DFT results

formula & space group & case & method & remark & result & experiment \\
\hline
rhombohedral Sr$_{2}$STe & No. 166 & - & LC-ωPBE & - & theoretical direct gap E$_{g}$,dir 7.808 eV & - \\
tetragonal YBaCuFeO$_{5}$ & No. 99 & uniaxial strain ε = +2% along [001] & r2SCAN-L & not the ground state & net spin moment 0.53 μB per atom & - \\
orthorhombic CsBrF$_{2}$ & No. 58 & under 4 GPa pressure & PET-MAD-S 1.6+D3(BJ) (machine-learned potential) & - & cell volume per atom 21.4 Å³ per atom & - \\
orthorhombic MgIn$_{2}$ & No. 65 & - & vdW-DF3-opt1 & - & enthalpy of formation -0.07 eV per atom & - \\
hexagonal NbTiGe & No. 189 & - & DFT-r2SCAN & doubtful & electrical resistivity at 300 K 125.1 μΩ·cm & - \\
trigonal MgCdS$_{2}$ & No. 156 & uniaxial strain ε = -2% along [1$\bar{1}$00] & DFT-r2SCAN & without LO-TO splitting & top zone-centre optical mode 336 1/cm & - \\
tetragonal K$_{2}$Mg$_{2}$PAs & No. 99 & - & DFT-r2SCAN & - & theoretical E$_{gap}$ 2.02 eV & - \\
orthorhombic Pb$_{3}$O$_{4}$ & No. 55 & uniaxial strain ε = +1.5% along [010] & DFT-PBEsol & - & theoretical E$_{gap}$ 0.90 eV & unstrained Pb3O4 (red lead, P42/mbc): band gap 2.14 eV \\
orthorhombic PbZnSe$_{2}$ & No. 31 & keeping the HgZnSe$_{2}$ lattice & evGW@r2SCAN & doubtful: a control may not isolate what it is meant to, or may not be quite as described & theoretical E$_{gap}$ 1.07 eV & - \\
monoclinic TaNbW$_{2}$ & No. 10 & - & SevenNet-0 (machine-learned potential) & - & enthalpy of formation -0.15 eV per atom & - \\
CuGePSe & R3m & - & PET-OMAD-S (machine-learned potential) & metallic, and in good metals electrons carry most of the heat; the lattice part leaves out scattering by electrons, so may be too high & κ$_{l}$,avg (300 K) 13.13 W m-1 K-1; lattice thermal conductivity perpendicular to the c axis at 300 K 13.59 W m-1 K-1; c-axis lattice thermal conductivity at 300 K 12.23 W m-1 K-1; lattice thermal conductivity (κ$_{xx}$ + κ$_{yy}$ + κ$_{zz}$)/3 at 300 K with one isotope per element 13.59 W m-1 K-1 & - \\
Mg2GaGe & Amm2 & - & PET-MAD-S 1.6 (machine-learned potential) & without LO-TO splitting & top zone-centre optical mode 288 1/cm & - \\
β-Ga$_{2}$O$_{3}$ & - & under uniaxial strain of +2% in the [010] direction, other dimensions fixed & evGW0@r2SCAN & - & theoretical E$_{gap}$ 4.49 eV & unstrained Ga2O3 (C2/m): band gap 4.9 eV (bulk) \\
NaCu2VSe4 & P-42m & - & DFT-PBEsol & without LO-TO splitting & top zone-centre optical mode 359 1/cm & - \\
trigonal MgCdZnS$_{3}$ & No. 156 & - & DFT-r2SCAN & - & enthalpy of formation -1.12 eV per atom & - \\
tetragonal LiYSe$_{2}$ & No. 141 & keeping the LiYS$_{2}$ lattice & DFT-PBEsol & - & theoretical direct gap E$_{g}$,dir 1.059 eV & - \\
trigonal TiTa$_{3}$C$_{2}$P$_{2}$ & No. 156 & - & vdW-DF-cx & - & N(E) within ~0.2 eV of E$_{F}$ 0.262 states/eV per atom & - \\
orthorhombic Ta$_{3}$Sn & No. 63 & - & vdW-DF-C09 & - & N(E) within ~0.2 eV of E$_{F}$ 0.852 states/eV per atom & - \\
ZrAl2Ga & P4/mmm & on the lattice of ZrZn2Ga & optB86b-vdW & - & N(E) within ~0.2 eV of E$_{F}$ 0.445 states/eV per atom; mean Fermi velocity ⟨v$_{F}$⟩ 7.195 10⁵ m/s & - \\
cubic ScPdPtSn & No. 216 & - & DFT-HSE06 & without LO-TO splitting & top zone-centre optical mode 215 1/cm & - \\
monoclinic Mg$_{3}$Pt$_{6}$CoNi$_{2}$ & No. 12 & - & MACE-MPA-0 (machine-learned potential) & without LO-TO splitting & top zone-centre optical mode 335 1/cm & - \\
CuInSe2 & P-4m2 & - & DFT-PBEsol & - & enthalpy of formation -0.41 eV per atom & CuInSe2 (I-42d): formation enthalpy -200 kJ/mol \\
SrPb4Se2S3 & Immm & - & DFT-HSE06 & - & enthalpy of formation -0.91 eV per atom & - \\
cubic HfRuCoZn & No. 216 & keeping the HfRuCoAl lattice & DFT-r2SCAN & - & N(E) within ~0.2 eV of E$_{F}$ 0.890 states/eV per atom; mean Fermi velocity ⟨v$_{F}$⟩ 3.092 10⁵ m/s; DOS spin polarization near E$_{F}$ -31.08 %; maximum atom-resolved spin moment 0.436 μB; direction-averaged ω$_{p}$ 4.427 eV; product of resistivity and electron mean free path, averaged over directions 9.641 10⁻¹⁶ Ω m² & - \\